Computed values

amorphous SiO2 with 4.1 OH per nm², reaction O-H* + SiH2I2 → O-SiH2I* + HI, 1.45 nm² cell, gas at 10 Pa | transition-state theory on ωB97M-V//r2SCAN+rVV10 (remark: r2SCAN+rVV10 missed its lab check on sticking probabilities; one patch of a glass that a learned potential made; the slab has a lower form) | log10 of net reaction events per site per second at 150 °C, disregarding competing reactions: -4.4 | log10 of net reaction events per site per second at 250 °C, disregarding competing reactions: -3.8 | log10 of net reaction events per site per second at 350 °C, disregarding competing reactions: -3.4 | log10 of net reaction events per site per second at 450 °C, disregarding competing reactions: -3.1
tetragonal (P42/nmc) ZrO2:Be with Be at a cation-site fraction of 9.38% and compensating V_O at an O-site fraction of 4.69%, stress-free, one quasi-random Zr29Be3O61 cell | r2SCAN+rVV10 (remark: the tetragonal cell is distorted, and is tetragonal only on average) | volumetric mass density: 5.679 g/cm^3 | effective frequency of the polar lattice vibrations: 292 cm⁻¹
anatase (titanium dioxide), chromium at the titanium position, in its lowest form at each charge | HSE06 (remark: the supercell may bias an open shell's anisotropy; not checked against measurements) | dE_f/dε_∥ ((001) biaxial strain, tension positive, charge state -1, EF = E_VBM): -87 meV/% | formation energy strain slope, uniaxial tension ∥ [100], q = -1, EF − E_VBM = 0: -35 meV/%
fluorine-passivated Si(100)-2×1 surface with one fluorine atom on each dimer atom, etch step Cl2(g) → Cl (on a further Si) + Cl (on a further Si), with the surface's Si-Si parted (the first reaction of Cl2 near the Si-Si back bond of (*Si)SiF3; once the site has reacted with 2 F2), 1.18 nm² cell | HSE06-D3(BJ)//r2SCAN+rVV10 (remark: not checked against measurements) | adsorption energy E_ads before reaction (negative = exothermic): -0.23 eV | energy of reaction (infinitely separated reactants to product): -3.61 eV
an isolated pair of neutral Ba and Pt atoms, lowest electronic state found, classical scattering by the repulsive part of the potential, by centre-of-mass energy | scalar-relativistic r2SCAN (remark: not checked against measurements) | σMT(E = 100 eV): 5.60 Å² | σMT(E = 300 eV): 3.82 Å² | σMT(E = 1000 eV): 2.27 Å² | σMT(E = 3000 eV): 1.28 Å²
InGaZnO4 (amorphous, quench rate = 270 K/ps), In atom (bonded to 5 O; 2.84 Å from the defect) at interstitial H (charge +1; as a hydroxyl; nearest metals Ga at 2.4 Å, Ga at 2.6 Å, In at 2.7 Å, In at 2.8 Å and Ga at 2.9 Å) | r2SCAN (remark: not checked against measurements; a learned potential made the glass; without the cell's charged background, about 0.2 eV higher per unit of positive charge; with the core hole its sign may differ) | In 1s XPS binding energy shift (initial-state approximation) referenced to the mean of all In sites in the defect-free film: 0.17 eV | initial-state In 1s core-level shift (CLS) from the same atom's binding energy in the pristine structure: 0.19 eV
the aqueous equilibrium [Zr(OH)2(H2O)6]²⁺ + C2H5NO2 ⇌ [Zr(C2H5NO2)(OH)2(H2O)4]²⁺ + 2 H2O, ligand, in any protonation state: glycinate | PBE0-D3(BJ)/SMD//B3LYP-D4 with no outer waters (remark: not checked against measurements, and ωB97M-V/SMD's mean absolute error on binding constants is 8.1 log units) | log Keq at 25 °C: 6.7
symmetric cleavage of the isolated [InH3]2 dimer into two neutral InH3 units | CCSD(T)//ωB97X-D3(BJ) (remark: not checked against measurements) | bond dissociation energy (BDE) at 0 K: 0.95 eV
gas-phase reaction InMe2(O2CH) → InMe2 + O2CH | a collision-limit estimate on PBE0-D3(BJ) (remark: not checked against measurements) | maximum possible log10 k∞ at 200 °C, k∞ in s⁻¹: -27.9 | maximum possible log10 k∞ at 300 °C, k∞ in s⁻¹: -19.6 | maximum possible log10 k∞ at 400 °C, k∞ in s⁻¹: -13.8
surface reaction MoBr4(ads) + SiCl3(ads) → MoBr3(ads) + SiBrCl3(ads) on Si-terminated tetragonal MoSi2(112) | harmonic transition-state theory on r2SCAN+rVV10//rev-vdW-DF2 (remark: the same calculation in rev-vdW-DF2 missed its lab check on barriers; close to its periodic image, so may depend on the cell's size; further bonds break past the saddle) | 200 °C forward rate constant per site at unit coverages, log10(k/s⁻¹): -6.5 | 300 °C forward rate constant per site at unit coverages, log10(k/s⁻¹): -3.2 | 400 °C forward rate constant per site at unit coverages, log10(k/s⁻¹): -0.9 | log10 of the backward rate constant in site⁻¹ s⁻¹ at 300 °C and unit coverages: -6.7
4H-silicon carbide (P63mc), hydrogen interstitial, 4H polytype, charge -1, no free-carrier scattering, averaged over directions | r2SCAN + T-matrix and Boltzmann transport (remark: this method missed its lab check on dopants that give free carriers; the defect's scattering is probably a little low) | κph (T = 300 K, n_def = 1 × 10¹⁷ cm⁻³): 428 W/m-K | lattice thermal conductivity at 300 K for a defect concentration of 1 × 10¹⁸ cm⁻³: 423 W/m-K | κ_lat(300 K) at a defect concentration of 1×10¹⁹ cm⁻³: 388 W/m-K | κL at 300 K with 1 × 10²⁰ defects/cm³: 272 W/m-K | lattice thermal conductivity (LTC) with 1 × 10^21 defects/cm^3 at T = 300 K: 135 W/m-K
bare Co(0001) slab, Co atom (in C10H8Co; bonded to 10 C, and to Co of the surface) of reacted CoCp2 (split into C10H8Co (on Co) and 2 × H (on Co)), coverage 1.19 per nm² | PBEsol ΔSCF on r2SCAN+rVV10 geometries (remark: its lab check passed, but had no case like this; other products may be lower; less sure for a transition metal in a compound) | ΔBE(Co 2p3/2) vs. the substrate peak: 1.14 eV